formula	space group	theory	remark	result
zeta-phase Ta₄C₃	-	DFT (PBE)	-	mass density 14.54 g/cm³; formation energy ΔEcp relative to the most competing phases 5 meV per atom; crystal binding energy relative to isolated atoms 8.65 eV atom⁻¹; total DOS at the Fermi energy 0.21 per eV per atom
orthorhombic PtSc₂MoO₆	Cmmm	hybrid DFT (HSE06)	-	calculated minimum direct band gap 2.10 eV
(SCl2)(SCl3)2(SO4)	C2	PBE+D3	-	magnetic moment 0.00 μB/atom
tetragonal VCr₂P	I4̄	DFT (PBE)	-	formation enthalpy -0.45 eV atom⁻¹
trigonal CsAlMo₂O₈	P3̄m1	DFT (r2SCAN)	-	magnetic moment 0.00 μB/atom
Al4V2O11	P321	r2SCAN+rVV10	-	bulk modulus 76 GPa
Bi2TiO4Cl2	I4/mmm	HSE06+D3	-	formation enthalpy -1.66 eV atom⁻¹
rhombohedral TlLaS₂	R3̄m	HSEsol	-	formation enthalpy -1.66 eV atom⁻¹
Ba2YBSe5	P-1	hybrid DFT (HSE06)	-	calculated minimum direct band gap 2.72 eV
rhombohedral RbTlO₂	R3̄m	DFT (r2SCAN)	-	V/N 16.9 Å^3/atom
La2Pd2Pb	P4/mbm	DFT (PBE)	-	magnetic moment 0.00 μB/atom
monoclinic FeRuO₃	Pc	r2SCAN+U	-	calculated band-gap energy 0.00 eV
MnTi₂O₄ spinel	-	DFT (r2SCAN)	the magnetic order is undecided	maximum local magnetic moment 3.86 μ_B; saturation magnetic polarisation Js 0.45 T; magnitude of the spin polarisation P at the Fermi energy 93 %
double perovskite Ca₂CrOsO₆	-	r2SCAN+rVV10	-	mass density 6.30 g/cm³; crystal binding energy relative to isolated atoms 5.88 eV atom⁻¹
tetragonal Bi₂O₂Se	I4/mmm	DFT (PBE)	-	magnetic moment 0.00 μB/atom
orthorhombic ScMnCo	Imma	DFT (r2SCAN)	-	magnetic moment 1.22 μB/atom